{"compound": "Sr3AlHO4", "space_group": "I4/mcm", "method": "r2SCAN+U ΔSCF, scaled to measurement", "estimated energy of Ce³⁺'s lowest 4f-5d absorption [eV]": 3.23}
{"compound": "Ba3Sc2Cr2As2O5", "space_group": "I4/mmm", "method": "r2SCAN meta-GGA", "largest atomic moment [μB]": 3.19, "magnetisation [T]": 0.00, "size of the spin polarisation at Fermi level [%]": 0.00, "lead of parallel spins over the best other order [meV per magnetic atom]": -82}